beta-Cr₂N(101̄0) slab, film 4.1 angstroms in thickness by PBEsol+DMFT → largest paramagnetic-state d-shell local moment at long times 0.742 Bohr magnetons, largest instantaneous d-electron local moment 2.176 Bohr magnetons, ratio of the quasiparticle effective mass to the band mass 1.832
Sr2NiCuP2 (P-6m2) by AM05 (remark: doubtful: it includes the strain energy of another functional's geometry) → enthalpy of formation -0.85 eV per atom
CsAsH2 (Cm), (010) surface, 14.8 Å film by PBEsol → surface energy 0.16 J/m2
ScPt₆In (No. 123) by HSE06 → DOS within ~0.4 eV of E_F 0.470 states/eV per atom
Zr₂CoAl₈ (No. 123), neutral native Zr interstitial, 33-site supercell by r²SCAN → largest displacement of a host atom 0.449 Å
Rh₄NiZn(010) slab (No. 12), film 3.9 angstroms in thickness by r²SCAN+rVV10 → electron work function 4.33 eV
Th2Ge (I4/mcm), (101) surface, 9.3 Å film by HSE06 → electron work function 3.03 eV
NiSi₂ (No. 225) by vdW-DF-C09 → DOS within ~0.4 eV of E_F 0.317 states/eV per atom